Calculated properties

RPBE against the same mixture run on CuNiO(PO4) (C2/m), compare: mixture finished: RPBE energy relative to the mixture of competing phases = 28 meV atom⁻¹